Task: estimate the r2SCAN+SOC result for a neutral Mg-on-Si antisite defect (9-fold site) in Mg1 Pt4 Sc1 Si2 in Amm2 (24-site supercell, all Δμ = 0 relative to the elemental phases) (remark: doubtful: it includes the strain energy of another functional's geometry).
Answer: formation energy 0.8 eV

Q: What does r2SCAN+SOC give for the (110) surface of NaPoSe2 in I41/amd (8.4 Å film)?
A: The electron affinity is 4.3 eV.

Task: estimate the DFT (r2SCAN) result for the (001) surface of orthorhombic CsMnO4 in Pnma (11.9 Å film).
Answer: electron affinity 5.1 eV

Task: estimate the r2SCAN+rVV10 result for the (0001) surface of Co3PtNi3 in P63/m (10.2 Å film).
Answer: total magnetic moment per atom 1.2 μB/atom

Task: estimate the rev-vdW-DF2 result for Hf1 S4 Zr1 in C2/c.
Answer: theoretical bandgap energy 1.1 eV

Task: estimate the DFT (r2SCAN) result for Ag1 Au1 Hf1 Zr1 in P4mm.
Answer: electronic density of states near the Fermi level (within about 0.2 eV) 0.499 states/eV per atom and average electron speed at the Fermi level 4.755 10⁵ m/s

Q: What does SevenNet-l3i5 (machine-learned potential) give for the neutral Nd vacancy in Nd1 Pd3 S4 in Pm-3n (32-site supercell, all Δμ = 0 relative to the elemental phases)?
A: The formation energy is 5.8 eV.

Task: estimate the hybrid DFT (HSE06) result for Co3 Ni3 W2(10-10) surface in R32 (5.8 Å thick film) (remark: doubtful).
Answer: work function 4.3 eV

Task: estimate the DFT (r2SCAN) result for Cs4 Rb4 Se3 Te1 in I4mm.
Answer: ρ 3.498 g/cc, average nearest-neighbor distance 3.580 Å, lattice parameter along the a axis 8.380 Å, lattice constant c 16.74 Å, mean bond length at the Te site for 8-fold coordination 3.728 Å and mean bond length at the Se site for 8-fold coordination 3.596 Å

Task: estimate the DFT (r2SCAN) result for a Sc-on-Er substitution in double perovskite Cs2NaErCl6 (substitution level 1/4) (remark: doubtful: the cells may be in different spin or electronic states, so their differences needn't come from the stated change).
Answer: substitution energy -1.0 eV

Task: estimate the r2SCAN+D4 result for Al1 As1 Ga1 N1(100) surface in Pmn21 (8.7 Å thick film).
Answer: electron affinity 3.7 eV

Q: What does r2SCAN+rVV10 give for Br3 Cl1 Ni2 in P1?
A: The atomic volume is 23 A^3/atom.